otherwise H-passivated Si(001)-2×1 surface with rebonded SB steps, reaction GeH4(g) → GeH3* + H* (dissociative adsorption) at two neighbouring rebonded atoms at a step's foot (bare Si and bare Si), 4.73 nm² surface cell | RPBE//r2SCAN+rVV10 (remark: r2SCAN+rVV10 missed its lab check on barriers) | activation barrier (from the adsorbed state): 0.11 eV | transition-state energy (relative to the separated reactants): 0.17 eV | overall barrier (largest rise from any state to a later one): 0.17 eV
(0001) surface of β-Si3N4 with 6.0 NH2 nm⁻² and 6.0 NH nm⁻², etch step (*N)Si(OH)3 + HF(g) → *NH + SiF(OH)3(g) (HF breaking the last Si-N back bond; once the site has reacted with 2 H2O), 1.50 nm² surface cell | RPBE//r2SCAN+rVV10 (remark: r2SCAN+rVV10 missed its lab check on barriers; a higher saddle may lie on the way; a lower path may exist) | activation barrier (from the adsorbed state): 1.35 eV | transition-state energy (relative to the separated reactants): 0.77 eV | reverse barrier (from the adsorbed products): 2.46 eV
Cl-terminated Si(001)-(2×1), reaction SiH2(g) + Cl* → SiH2Cl* (insertion in a surface bond) at a surface Ge atom next to Si, 2.36 nm² surface cell | HSE06-D3(BJ)//r2SCAN+rVV10 (remark: not checked against measurements; a higher saddle may lie on the way; a lower path may exist) | activation barrier (from the adsorbed state): 1.11 eV | reverse barrier: 2.44 eV
α-cristobalite SiO2(101) with 4.9 single silanols per nm², reaction O-SiH(NMe2)2* + N2O → O-Si(NMe2)2(OH)* + N2 (oxidant's insertion; following O-H* + SiH(NMe2)3 → O-SiH(NMe2)2* + HNMe2; the grafted Si is bonded to one O of the surface), 1.63 nm² cell | ωB97M-V//r2SCAN+rVV10 with a CCSD(T) cluster correction (remark: not checked against measurements) | activation barrier (from the adsorbed state): 2.29 eV | transition-state energy (relative to the separated reactants): 1.94 eV | reverse barrier (from the adsorbed products): 6.73 eV | overall barrier (largest rise from any state to a later one, desorption included): 2.29 eV